Computed values

| compound | symmetry | case | method | remark | net spin moment of the cell [μB] | largest spin moment on one atom [μB] |
|---|---|---|---|---|---|---|
| monoclinic Br₂I₂InLi | P2/m | Ge substituting for In, 1/4 substitution | PBE+D3(BJ) | doubtful: the moment doesn't fit the electron count, so bands are partly filled on this k-mesh | 0.553 | 0.101 |